coherent Au/ZrN(100) film-substrate system, with Au strained to the bare substrate by rev-vdW-DF2 (remark: the same calculation in r2SCAN+rVV10 missed its lab check on wetting) => energy cost per film atom of growing monolayer 1 from strain-free bulk metal (negative when wetting is favoured) 0.26 eV, formation energy per atom of monolayer 2 relative to the unstrained bulk metal 0.30 eV, formation energy per atom of monolayer 3 relative to the unstrained bulk metal -0.03 eV, change in surface energy on adding the first monolayer, relative to the bulk metal 0.40 J/m^2, per-atom atomization energy of the first adsorbed monolayer, to free atoms and the bare substrate 3.11 eV
AlMe2Cl adsorbed on bare GaP(110), coverage 0.80 per nm², intact by r²SCAN+rVV10 => shortest bond from adsorbate Al to surface P 2.45 Å, shortest bond from adsorbate Cl to surface Ga 2.42 Å, largest change in Al-Cl bond length on adsorption 0.177 Å, largest change in Al-C bond length on adsorption 0.036 Å
interstitial N at the coincidence interface of B20 CoSi(001) with bcc Ta(110), one solute atom per 1.15 nm², matched at 6:15 surface cells, rotated by 1°, Ta strained by 2.7% and -3.2% by DFT (PBEsol) (remark: not checked against measurements; an idealized interface, with no sites tried inside the Ta; the interface was relaxed in a higher electronic state) => interstitial segregation energy from bulk CoSi at the lowest-energy segregation site (negative if exothermic) -5.21 eV
amorphous SiO₂ with an areal OH density of 4.1 groups/nm², reaction O-H* + O-Hf(MeCp)2(OMe)* → (O)2Hf(MeCp)2* + MeOH (later ligand exchange; following O-H* + Hf(MeCp)2Me(OMe) → O-Hf(MeCp)2(OMe)* + CH4; the grafted Hf is bonded to one O of the surface), 1.45 nm² cell by rev-vdW-DF2//r²SCAN+rVV10 (remark: not checked against measurements; one patch of a glass that a learned potential made) => reaction energy with products at infinite separation 1.01 eV, reaction energy to separated products at the most favourable site found 0.61 eV, reaction energy to the adsorbed products, before desorption 0.65 eV, E_des (product) 0.36 eV
Mo (Im-3m), free-standing 2.9 nm thick (110) film, 13 atomic layers, 300 K, current along [1-1-1] by PBEsol on rescaled r²SCAN geometries (remark: not checked against measurements) => ballistic conductance per unit width at E − E_F = -0.2 eV 46.0 G₀/nm, ballistic conductance per unit width at E − E_F = -0.1 eV 47.7 G₀/nm, ballistic conductance per unit width at E − E_F = +0.1 eV 52.2 G₀/nm, ballistic conductance per unit width at E − E_F = +0.2 eV 56.4 G₀/nm
gaseous c-C4H2F4⁺, doublet, rearranged, cation of: 3,3,4,4-tetrafluorocyclobutene by ωB97X-D3(BJ) => Hirshfeld net atomic charge on each fluorine 0.05 e, Hirshfeld spin density on each fluorine atom 0.08
gas-phase dissociative ionization e⁻ + MgCl(OtBu) → Mg(OtBu)⁺ (rearranged) + Cl + 2 e⁻ by r²SCAN-D4//ωB97X-D3(BJ) (remark: not checked against measurements) => thermochemical threshold at 0 K 11.81 eV
Ta_n cluster (n = 3) on a 4H-SiC(0001) slab with all top Si atoms singly H-terminated, lowest form found, including any reaction with the surface by DFT (PBEsol) (remark: the same calculation in r2SCAN+rVV10 missed its lab check; it reacts with the surface, and a lower structure may well be missing) => energy gain per atom on clustering of isolated adatoms (positive if clustering is favourable) 1.90 eV, formation energy per atom with respect to bulk metal 2.46 eV, E_b = (E_slab + n E_atom − E_cluster/slab)/n 6.47 eV
NiCp2 adsorbed on bare W(110), coverage 0.88 per nm², intact by r²SCAN+rVV10 (remark: partly dissociated, with a bond stretched by over 18%) => deformation energy of the surface 0.59 eV, adsorbate preparation energy 6.57 eV, E_int between the deformed adsorbate and surface -12.43 eV, change in nonlocal dispersion energy on adsorption -1.21 eV
the reaction Ru(acac)3* → Ru(CH3C(O)CHC(CH2)O)(acac)2* + H* on Ru(0001) precovered with 13.2 Al per nm², 1.59 nm² cell, acac: acetylacetonate by rev-vdW-DF2 (remark: this method missed its lab check on clean surfaces' barriers; the surface itself rearranges; the search may have missed a lower arrangement of the layer) => E_a,app (from the gas-phase reactant) -1.88 eV, coverage-induced shift of the transition-state energy from its clean-surface value, both relative to the gas phase 1.18 eV
AlN, antisite N on the Al sublattice, net spin 0 μB at charge 0 and 1 μB at charge -1, in a metastable form at charge 0 by DD-r²SCAN => acceptor ionization energy (0/−1) 2.76 eV, (0/−1) defect level below the bottom of the conduction band 3.89 eV
the transition state for diffusion of O into the Si-terminated NbSi2(10-12) surface, the most weakly bound atom of an adsorbed layer of 4.9 O atoms/nm² (5 per cell), with the others left on the surface, between its most stable site up to 2.15 Å deep and that 2.15 to 4.3 Å deep by rev-vdW-DF2 => Δz of O from the topmost clean-surface atoms (positive outward) -2.92 Å, O–Si nearest-neighbour distance 1.66 Å, O–Nb nearest-neighbour distance 1.99 Å, nearest-neighbor O–O distance between this atom and the rest of the layer 3.31 Å, Bader charge of the oxygen atom -1.54 e
an isolated pair of neutral Kr and Sr atoms, lowest electronic state found, relative to the separate atoms by scalar-relativistic Hartree-Fock (remark: not checked against measurements) => interatomic potential at 0.7 Å 693.1 eV, interatomic potential at 0.8 Å 439.3 eV, interatomic potential at 0.9 Å 294.1 eV, interatomic potential at 1 Å 202.2 eV, interatomic potential at 1.1 Å 141.0 eV, interatomic potential at 1.2 Å 100.6 eV
clean (110)-oriented RuAl surface, O atom (bonded to C, and to Ru of the surface; one of 3 alike) of intact adsorbed dicobalt hexacarbonyl tert-butylacetylene, coverage 1.00 per nm² by r²SCAN+rVV10 (remark: at best metastable, as a reacted form is lower) => oxygen–carbon bond length 1.23 Å, bond length between adsorbate O and surface Ru 2.24 Å, Δz above the uppermost heavy atom of the adsorbate-free surface 2.3 Å
reaction IrF* → Ir* + F* on Ir(111) precovered with 3.9 CO per nm², 1.03 nm² cell by harmonic transition-state theory on RPBE//rev-vdW-DF2 => log10 of the forward rate constant in s⁻¹ at 200 °C -3.7, log10 of the forward rate constant in s⁻¹ at 300 °C -0.7, log10 of the forward rate constant in s⁻¹ at 400 °C 1.4
monoclinic (P21/c) HfO2 with In on 6.25% of the cation sites and compensating vacancies on 1.56% of the O sites, clamped to the polar phase's (001) plane at +2% biaxial strain, in its own lowest orientation, one quasi-random Hf30In2O63 cell by r²SCAN+rVV10 (remark: not checked against measurements) => shortest axis of the pseudocubic unit cell 5.122 Å, pseudocubic lattice parameter b_pc, with a_pc ≤ b_pc ≤ c_pc 5.129 Å, longest pseudocubic lattice parameter 5.337 Å